Crystal, Case, Functional, Remark, "Average dynamical charge of Sc, Born (transverse) [e]", "Average dynamical charge of Hf, Born (transverse) [e]", "Average dynamical charge of O, Born (transverse) [e]"
t-HfO2:Sc (P42/nmc) with 12.5% Sc on the cation sublattice and 3.12% charge-compensating V_O on the O sublattice, "clamped to the polar phase's (001) plane at 0% biaxial strain, in its own lowest orientation, one quasi-random Hf28Sc4O62 cell", r2SCAN+rVV10, "the tetragonal cell is distorted, and is tetragonal only on average", 3.91, 5.18, -2.59